DFT results

At the r2SCAN+rVV10 level, monoclinic AlPSe4 [C2/c] shows a dE_g/dP of -189 meV/GPa, a calculated ∂Eg/∂(ln V) of 2.26 eV, a calculated derivative of the smallest direct gap with respect to ln V of 1.01 eV and a B of 12.0 GPa.
According to r2SCAN, monoclinic CaZnAs [C2/m] has a dE_g/dP of 3.5 meV/GPa, a calculated ∂Eg/∂(ln V) of -0.19 eV, a calculated derivative of the smallest direct gap with respect to ln V of 1.13 eV and a B of 55.3 GPa.
At the r2SCAN level, orthorhombic CrThSe3 [Pnma] shows a dE_g/dP of -34.9 meV/GPa, a calculated ∂Eg/∂(ln V) of 2.36 eV, a calculated derivative of the smallest direct gap with respect to ln V of 1.95 eV, a log-log slope of magnetic moment versus volume of 0.13 and a B of 67.7 GPa.
According to r2SCAN, monoclinic La2Cu(SeO3)4 [P2_1/c] has a dE_g/dP of 8.4 meV/GPa, a calculated ∂Eg/∂(ln V) of -0.38 eV, a calculated derivative of the smallest direct gap with respect to ln V of -0.41 eV, a log-log slope of magnetic moment versus volume of -0.03 and a B of 45.8 GPa.
At the r2SCAN level, chalcopyrite AgAlS2 shows a dE_g/dP of 52.6 meV/GPa, a calculated ∂Eg/∂(ln V) of -3.70 eV, a calculated derivative of the smallest direct gap with respect to ln V of -3.29 eV and a B of 70.3 GPa.
At the r2SCAN+U level, BiCr(PO4)2 [P-3m1] shows a dE_g/dP of 27.5 meV/GPa, a calculated ∂Eg/∂(ln V) of -3.65 eV, a calculated derivative of the smallest direct gap with respect to ln V of -3.57 eV, a log-log slope of magnetic moment versus volume of 0.15 and a B of 133 GPa.
At the r2SCAN level, orthorhombic CaWON2 [Pmc2_1] shows a dE_g/dP of -33.5 meV/GPa, a calculated ∂Eg/∂(ln V) of 4.01 eV and a B of 120 GPa.
According to r2SCAN+U, monoclinic Ti3TaO8 [P2] has a dE_g/dP of -14.0 meV/GPa, a calculated ∂Eg/∂(ln V) of 3.11 eV, a calculated derivative of the smallest direct gap with respect to ln V of 2.84 eV, a log-log slope of magnetic moment versus volume of 0.06 and a B of 222 GPa.